DFT results

DFT-PBEsol gives In₄AgNi₂ [R3̄m, rhombohedral] a mean density of states in a window of roughly ±0.2 eV centred on EF of 0.474 states/eV per atom, a shear modulus (VRH average) of 27.99 GPa, an E_VRH of 75.76 GPa, a C11 of 113.7 GPa, a C12 of 71.92 GPa and a C13 of 69.66 GPa. DFT-r2SCAN predicts that Ni₂Au₂Co [I4mm, tetragonal] (at the lattice parameters of CoPd₂Ni₂) has a mean density of states in a window of roughly ±0.2 eV centred on EF of 0.781 states/eV per atom, a spin polarisation in the vicinity of the Fermi level of -55.58 % and a maximum local spin moment of 1.949 μB. LDA (VWN) gives a freestanding sheet of GeGa₂Se₄ a mean density of states in a window of roughly ±0.2 eV centred on EF of 0.205 states/eV per atom. WC gives AlAu₃Sr₂Ge₄ [P4̄m2, tetragonal] (uniaxial ε_[001] = +1.6%, ε⊥ = 0) a mean density of states in a window of roughly ±0.2 eV centred on EF of 0.315 states/eV per atom.